Simulation summary

## ordered In0.5Ga0.5As, struck As lattice atom, CuAu-ordered zinc blende structure, bonded to 2 Ga and 2 In, 144-atom cell at 0 K, kicked along [-1 0.25 0.08], 41° from pointing at a bonded neighbour, on a line that passes 1.6 Å from the Ga atom 1.9 Å ahead, one trajectory after a recoil of 17.2 eV
RPBE on r²SCAN geometries results
remark: not checked against measurements
maximum potential energy along the trajectory relative to the perfect crystal: 12.28 eV

## aluminum antimonide (F-43m), struck Al lattice atom, bonded to 4 Sb, 144-atom cell at 0 K, kicked along [-1 0.15 0.55], 46° from pointing at a bonded neighbour, on a line that passes 1.2 Å from the Sb atom 5.0 Å ahead, one trajectory after a recoil of 20.6 eV
RPBE on r²SCAN geometries results
remark: not checked against measurements
maximum potential energy along the trajectory relative to the perfect crystal: 16.03 eV

## IGZO, struck O lattice atom, layered, Ga/Zn-ordered structure, axes b < a < c, bonded to 3 In and 1 Zn, 182-atom cell at 0 K, kicked along [0.54 -0.85 1], 38° from pointing at a bonded neighbour, on a line that passes 0.7 Å from the O atom 4.7 Å ahead, one trajectory after a recoil of 18.8 eV
DFT-r2SCAN results
remark: not checked against measurements; may be off, as a trajectory didn't conserve energy well
maximum potential energy along the trajectory relative to the perfect crystal: 14.78 eV

## boron nitride (F-43m), struck B lattice atom, bonded to 4 N, 184-atom cell at 0 K, kicked about 3° off [100], 53° from pointing at a bonded neighbour, on a line that passes 0.2 Å from the B atom 3.6 Å ahead, one trajectory after a recoil of 35.7 eV
r²SCAN molecular dynamics results
potential energy relative to the perfect crystal at 2.23 fs: 4.27 eV
potential energy relative to the perfect crystal at 3.14 fs: 6.90 eV
potential energy relative to the perfect crystal at 4.56 fs: 9.59 eV
potential energy relative to the perfect crystal at 7.15 fs: 11.65 eV
potential energy relative to the perfect crystal at 10.5 fs: 16.89 eV
potential energy relative to the perfect crystal at 15.46 fs: 22.96 eV

## antimony tritelluride, struck Sb lattice atom, tetradymite structure, bonded to 6 Te, 140-atom cell at 0 K, at r2SCAN+rVV10's lattice, kicked along [-1 0.39 0.61 0.14], 19° from pointing at a bonded neighbour, on a line that passes 1.0 Å from the Te atom 2.8 Å ahead, one trajectory after a recoil of 20.6 eV
r²SCAN molecular dynamics results
potential energy relative to the perfect crystal at 6.94 fs: 0.45 eV
potential energy relative to the perfect crystal at 10.94 fs: 1.37 eV
potential energy relative to the perfect crystal at 15.07 fs: 3.21 eV
potential energy relative to the perfect crystal at 24.51 fs: 8.98 eV
potential energy relative to the perfect crystal at 34.26 fs: 5.86 eV
potential energy relative to the perfect crystal at 52.62 fs: 3.13 eV

## gallium(III) phosphide (F-43m), struck Ga lattice atom, bonded to 4 P, 144-atom cell at 0 K, kicked along [1 1 0.17], 28° from pointing at a bonded neighbour, on a line that passes 0.5 Å from the Ga atom 3.8 Å ahead, one trajectory after a recoil of 35.7 eV
HSE06 on r²SCAN geometries results
remark: not checked against measurements
maximum potential energy along the trajectory relative to the perfect crystal: 27.04 eV